First-principles data

Crystal & Case & Method & Remark & Result \\
\hline
aminated (001)-oriented monoclinic HfO2 with surface densities of 3.8 nm⁻² for bridging NH2 and 3.8 nm⁻² for bridging OH & O atom (in CHO2; bonded to C, and to Hf of the surface) of reacted HCOOH (split into CHO2 (on Hf) and H (on N)), θ = 0.95 nm⁻² & r2SCAN ΔSCF on r2SCAN+rVV10 geometries & its lab check passed, but had no case like this; the surface is metastable, as it has a lower form; other products may be lower & O 1s BE (vs. E_vac of the adsorbate-free surface, one-point calibration to experiment) 537.10 eV; ΔBE(O 1s) vs. the substrate peak 2.39 eV; ΔBE_initial(O 1s) vs. substrate peak 1.26 eV; final-state contribution to the O 1s core-level shift relative to the substrate peak 1.13 eV \\
β-ZrF4(-111) & ligand transfer F* + HCOOH → HCOO* + HF, which hands HCOO to a top Zr atom (originally bonded to 6 F), 1.80 nm² cell & r2SCAN+rVV10 & the product has a lower form & ΔE_ZPE for the reaction, from isolated reactants to isolated products -0.09 eV \\